{"formula": "a-InGaZnO₄ (low density, 4.75 g/cc)", "case": "H atom (of a hydroxyl; nearest O at 0.972 and 2.34 Å; its O has In at 2.20 Å (which has 4 O), In at 2.25 Å (5 O), In at 2.34 Å (6 O)) at interstitial H (charge +1; as a hydroxyl; nearest metals In at 2.5 Å, In at 2.6 Å, In at 2.7 Å, Zn at 2.9 Å and Ga at 3.2 Å)", "xc": "LAK on r2SCAN geometries", "remark": "such values missed their lab check, which had only other elements; a learned potential made the glass", "quadrupolar coupling C_Q(²H) [MHz]": 0.283, "electric field gradient asymmetry parameter": 0.02}
{"formula": "Σ15 (5-12)[11-2] symmetric tilt grain boundary in CsCl-type RuAl", "xc": "DFT-r2SCAN", "remark": "not checked against measurements", "grain-boundary energy γGB [J/m^2]": 1.732, "areal excess volume [Å]": 0.31}
{"formula": "AlH(N(CH₃)₃)* on W(110)", "xc": "rev-vdW-DF2", "sum of net atomic Bader charges over the adsorbate [e]": 0.64, "ΔΦ upon adsorption (1 adsorbate per 1.14 nm²) [eV]": -1.96, "highest harmonic vibrational frequency of the adsorbate [cm-1]": 3043}
{"formula": "the reactant complex of the gas-phase reaction WCl5 + C6H5OH → W(OC6H5)Cl4 + HCl", "case": "doublet; second reactant: a molecular model of a phenolic hydroxyl; surface modeled: an oxidised carbon mask, or a resist", "xc": "ωB97M-V//ωB97X-D3(BJ)", "remark": "not checked against measurements; strong spin-orbit coupling is left out", "relative enthalpy at 298 K (vs. separated reactants) [kJ/mol]": -60.6}
{"formula": "cubic diamond (carbon)", "case": "F_C defect, total magnetization (μB): 1 for q = +2, 0 for q = +1", "xc": "DD-r2SCAN", "remark": "may be a broken-symmetry spin state; such values missed their lab check", "vertical luminescence energy for conduction-band electron capture, initial defect charge +2 [eV]": 5.17, "vertical photoionisation energy for electron release from charge state +1 [eV]": 5.56, "vertical hole photoionization energy of the defect in charge state +2 [eV]": 0.41}
{"formula": "organosilicate glass (SiCOH) with two methyl groups to three Si (modelled as Si27C18O45H54)", "case": "reaction Si-O + H2 → Si-H + H-O of one molecule with one Si-O bond, at one 1.61 Å bond picked as typical, with the attacked Si bonded to 4 O, and the leaving O to 2 Si at an angle of 145° to the bond, in the product", "xc": "r2SCAN+rVV10", "remark": "the glass is a bond-switching model", "Si(attacked)–O(leaving) distance [Å]": 3.28, "Si–H distance (attacked atom to the molecule's attacking atom) [Å]": 1.46, "H···H distance (attacking atom of the molecule to transferred atom) [Å]": 2.41, "O···H distance (leaving atom to transferred atom) [Å]": 0.97}
{"formula": "F⁻ formation from gaseous TaF₅(PH₃) by electron-induced ion-pair dissociation, leaving TaF₄(PH₃)⁺", "xc": "B2GP-PLYP-D3(BJ)//ωB97X-D3(BJ)", "remark": "not checked against measurements", "thermodynamic threshold energy at 0 K [eV]": 9.40}
{"formula": "CH3CO adsorbed on Ru(0001)", "xc": "rev-vdW-DF2", "shortest interfacial C–Ru bond, adsorbate C to surface Ru [Å]": 2.01, "shortest interfacial O–Ru bond, adsorbate O to surface Ru [Å]": 2.12, "d_max(C-H) within the adsorbate [Å]": 1.10, "C–C bond distance in the adsorbate [Å]": 1.50, "C-O bond length of the adsorbed species [Å]": 1.27}
{"formula": "alpha-quartz silica", "sg": "P3₂21", "case": "Al_Si-Fᵢ pair, charge -1, spin 1/2, about C1 symmetry, nucleus: Si with 4 O at 1.63 to 1.70 Å and 1 F at 1.75 Å, 1.7 Å from the atom with the most spin", "xc": "DD-PBE0 on HSE06 geometries", "remark": "the isotropic part lacks core polarization", "isotropic hyperfine constant a(²⁹Si) [MHz]": 33.2, "axial component b of the ²⁹Si hyperfine tensor (A∥ = a + 2b) [MHz]": -1.29}
{"formula": "conversion of adsorbed RhCl(CO)₂ and adsorbed zinc into adsorbed Rh(CO)₂ and adsorbed ZnCl on Rh(111)", "xc": "r2SCAN+rVV10//rev-vdW-DF2", "remark": "the same calculation in rev-vdW-DF2 missed its lab check; close to its periodic image, so may depend on the cell's size; a lower path, on which other bonds change too, may exist; the slab's lower magnetic state isn't used", "energy barrier measured from the isolated adsorbed reactants [eV]": 0.55}
{"formula": "gaseous SnH3Et", "case": "name: ethyltrihydridotin", "xc": "CCSD(T)//ωB97X-D3(BJ)", "remark": "not checked against measurements; the ion is at best metastable", "EA_adiab [eV]": -0.61, "anion vertical detachment energy [eV]": 0.79}
{"formula": "gas-phase reaction Mn(tfac)2 → Mn(tfac) + tfac", "case": "tfac: trifluoroacetylacetonato", "xc": "a collision-limit estimate on r2SCAN-D4//PBE0-D3(BJ)", "remark": "not checked against measurements", "upper limit of log10 k∞ (k∞ in s⁻¹) at 200 °C": -28.2, "upper limit of log10 k∞ (k∞ in s⁻¹) at 300 °C": -19.7, "upper limit of log10 k∞ (k∞ in s⁻¹) at 400 °C": -13.7}
{"formula": "tetragonal (P42/nmc) Hf0.5Zr0.5O2 with Si on 6.25% of the cation sites", "case": "stress-free, one quasi-random Hf15Zr15Si2O64 cell", "xc": "r2SCAN+rVV10", "remark": "the tetragonal cell is distorted, and is tetragonal only on average", "Bader charge of Si (average) [e]": 3.31, "Bader charge of Hf (average) [e]": 2.74, "Bader charge of Zr (average) [e]": 2.70, "Bader charge of O (average) [e]": -1.38}
{"formula": "gas-phase dissociative electron attachment e⁻ + AsHEt → AsH⁻ + C2H5", "xc": "r2SCAN-D4//ωB97X-D3(BJ)", "remark": "not checked against measurements", "thermodynamic threshold energy at 0 K [eV]": 1.18}
{"formula": "gas-phase dissociation La(tBu)Cl2 → LaCl2 + tBu", "xc": "B2GP-PLYP-D3(BJ)//ωB97X-D3(BJ)", "remark": "not checked against measurements", "bond dissociation energy at 0 K [eV]": 2.52}
{"formula": "reaction Ru(Me-amd)(CO)* → Ru(CO)* + Me-amd* on Ru/Si-terminated CsCl-type RuSi(110)", "case": "Me-amd: N,N'-dimethylacetamidinate", "xc": "optB88-vdW//rev-vdW-DF2", "remark": "this method puts whole depositions too far uphill", "reaction energy at infinite separation of the adsorbed species [eV]": 0.67}